First-principles data

| Crystal | Case | Method | Intrinsic atomic orbital (IAO) charge of the Si atom [e] | Intrinsic atomic orbital charge on the malonate ligand [e] | Average IAO charge per hydroxide ligand [e] | Most positive H atomic charge (IAO) [e] |
|---|---|---|---|---|---|---|
| [Si(C3H2O4)(OH)4]2- (solvent: water) | trigonal bipyramidal, singlet, ligand bound by 1 carboxyl O; ligand, in any protonation state: malonate | ωB97M-V/SMD//B3LYP-D4 with no outer waters | 1.87 | -1.61 | -0.56 | 0.402 |